{"formula": "YMnSi", "sg": "P4/nmm", "case": "with the lattice vectors of LaMnSi", "xc": "PBEsol+DMFT", "largest local d moment surviving at long times in the paramagnet [μ_B]": 2.394, "instantaneous d-shell moment (maximum over sites) [μ_B]": 2.906}
{"formula": "Ni2Ru3", "sg": "R-3m", "xc": "PBEsol+DMFT", "largest local d moment surviving at long times in the paramagnet [μ_B]": 0.215, "instantaneous d-shell moment (maximum over sites) [μ_B]": 1.588, "quasiparticle mass enhancement 1/Z": 1.423}
{"formula": "TaNb2Ge6", "sg": "C222", "xc": "PBEsol+DMFT", "largest local d moment surviving at long times in the paramagnet [μ_B]": 0.083, "instantaneous d-shell moment (maximum over sites) [μ_B]": 1.727, "quasiparticle mass enhancement 1/Z": 1.050}
{"formula": "GeMo2SiSb2", "sg": "P-4m2", "xc": "PBEsol+DMFT", "largest local d moment surviving at long times in the paramagnet [μ_B]": 0.284, "instantaneous d-shell moment (maximum over sites) [μ_B]": 1.763, "quasiparticle mass enhancement 1/Z": 1.197}
{"formula": "SrPdBr6", "sg": "R-3", "xc": "PBEsol+DMFT", "largest local d moment surviving at long times in the paramagnet [μ_B]": 0.000, "instantaneous d-shell moment (maximum over sites) [μ_B]": 1.010}
{"formula": "Co2AlSi", "sg": "Fm-3m", "case": "(110)-plane biaxial strain: +1.6%, cell clamped out of plane", "xc": "PBEsol+DMFT", "largest local d moment surviving at long times in the paramagnet [μ_B]": 0.320, "instantaneous d-shell moment (maximum over sites) [μ_B]": 1.334, "quasiparticle mass enhancement 1/Z": 1.632}
{"formula": "Co3InC", "sg": "Pm-3m", "xc": "PBEsol+DMFT", "largest local d moment surviving at long times in the paramagnet [μ_B]": 0.318, "instantaneous d-shell moment (maximum over sites) [μ_B]": 1.447, "quasiparticle mass enhancement 1/Z": 1.782}
{"formula": "LiCaRuGa3", "sg": "R3m", "xc": "PBEsol+DMFT", "largest local d moment surviving at long times in the paramagnet [μ_B]": 0.154, "instantaneous d-shell moment (maximum over sites) [μ_B]": 1.459, "quasiparticle mass enhancement 1/Z": 1.100}